NbN [I4$_{1}$md] / GW (G0W0 from PBE) / calculated band gap 0.61 eV [experiment: NbN (phase not stated): band gap 0 eV (a metal, no gap)]